According to r2SCAN+rVV10, tetrakis(dimethylamido)zirconium adsorbed on a full inhibitor layer of bis(dimethylamino)dimethylsilane (bound by SiMe2(NMe2)2 + H* → SiC4H12N* + C2H7N; 2.1 per nm²), less one molecule per cell, on amorphous SiO2 with 4.1 OH per nm² (1.45 nm² cell) (remark: not checked against measurements; one patch of a glass that a learned potential made; the reference layer relaxed to a lower form; the slab has a lower form) has a molecular adsorption energy (negative if bound) of -0.77 eV.